Simulation summary

When ZnWO4 (P2/c) (+1% biaxial strain in the (001) plane, other dimensions held) is calculated with DFT-PBE (remark: doubtful), the hole effective mass mh* harmonically averaged over directions is 2.371 m_0.